DFT results

hydroxylated (-111) surface of monoclinic HfO2 (2.3 terminal OH/nm², 2.3 bridging OH/nm², 2.3 H2O/nm²), C atom (in C4H10AlO; bonded to 3 H and Al) of the adsorbed product of the step O-H* + AlMe2(OiPr) → O-AlMe(OiPr)* + CH4, coverage 0.76 per nm² by r²SCAN ΔSCF on r²SCAN+rVV10 geometries (remark: not checked against measurements; the product may have lower forms) → C 1s XPS chemical shift vs. gas-phase DMAI (its C bonded to 3 H and Al) -0.95 eV, initial-state part of the C 1s shift (relative to C bonded to 3 H and Al in gaseous AlMe2(OiPr)) -0.11 eV, final-state (screening) component of the C 1s core-level shift relative to C bonded to 3 H and one Al neighbour in gaseous dimethylaluminium isopropoxide -0.84 eV
GaN(0001) with OH on three of every four top Ga atoms and H2O on the fourth, with adsorbed GeH4, coverage 0.95 per nm², intact by HSE06-D3//r²SCAN+rVV10 (remark: not checked against measurements; the slab has an unscreened polarization field; the surface is metastable, as it has a lower form) → adsorbate binding energy E_b (more negative = stronger binding) -0.25 eV
surface reaction SiH3CH3* → SiH2CH3* + H* over CoSi(100) (Co/Si termination) at an iPr-dad coverage of 0.6 per nm², 1.56 nm² cell, iPr-dad: 1,4-diisopropyl-1,4-diazabutadiene by rev-vdW-DF2 → length of the breaking Si-H bond in the transition state 2.46 angstrom, magnitude of the imaginary vibrational wavenumber at the saddle point, slab kept rigid 324 cm-1, Q_ads^TS (Bader, net) -0.14 e, ZPE correction to the forward barrier -0.07 eV
F/NH-terminated a-Si3N4 (4.3 F/nm², 4.3 NH/nm²), etch step (*N)2(*NH)SiF + HF(g) → (*N)(*NH)SiF2 + *NH (HF breaking the Si-N back bond (to *N)), at the Si that starts bonded to F at 1.59, N at 1.69, N at 1.80 and N at 1.84 Å, whose 1.80 Å bond breaks, 1.16 nm² cell by r²SCAN+rVV10 (remark: one patch of a glass that a learned potential made; one site of one small amorphous model; the surface is metastable, as it has a lower form) → Hirshfeld partial charge on the reacting silicon in the transition state 0.55 e, Hirshfeld partial charge on the reacting fluorine in the transition state -0.21 e, Hirshfeld partial charge on the reacting hydrogen in the transition state 0.09 e
tetragonal strontium titanium oxide, point defect Rh_Ti, charge +1, spin 1, about C1 symmetry, nucleus: O with 1 Ti at 1.92 Å, 1 Rh at 1.99 Å and 2 Sr at 2.71 Å, 1.99 Å from the atom with the most spin by DD-PBE0 on HSE06 geometries (remark: some of the distortion may be the host's own) → ¹⁷O hyperfine coupling (A_xx + A_yy + A_zz)/3 -0.10 MHz, uniaxial hyperfine constant b of the oxygen-17 nucleus (A∥ = a + 2b) -2.48 MHz, ¹⁷O quadrupolar coupling constant C_Q -5.40 MHz, spin density integrated over the atom's Voronoi cell 0.021 electrons
CHCHCHC surface species on tetragonal MoSi2(110) with Mo and Si in the outermost layer by rev-vdW-DF2 → closest C(ads)–Si(surf) contact 1.84 angstrom, closest C(ads)–Mo(surf) contact 2.37 angstrom, d_max(C-C) within the adsorbate 1.45 angstrom, maximum C-H bond length within the adsorbate 1.10 angstrom
Si–N bond cleavage in SiH3–NHSiH3 (cluster model of H-rich nitride or polysilazane) by H3PO4 in aqueous solution, 3 further explicit waters, etchant at 1 mol/L, associative path by ωB97M-V/C-PCM//B3LYP-D4 (remark: this method missed its lab check) → complexation free energy at 25 °C (reactant complex minus separated reactants) 28.1 kJ mol⁻¹, free energy ΔG of the reaction intermediate referenced to infinitely separated reactants (adduct, 25 °C) 0.7 kJ mol⁻¹, ΔG‡(TS2) with respect to the separated reactants for Si–N bond scission at 25 °C 12.1 kJ mol⁻¹, G_rel of the product complex (25 °C, reference: infinitely separated reactants) -24.1 kJ mol⁻¹
unfunctionalized TiN(100), ordered monolayer of the thiol C11H25NS (R-SH → RS* + ½ H2, R = 11-aminoundecyl), 3.2 molecules per nm², 2 per cell by BEEF-vdW on rev-vdW-DF2 geometries (remark: this kind of calculation missed its lab check; such changes were mostly too negative) → overlayer-induced change in work function ΔW 0.01 eV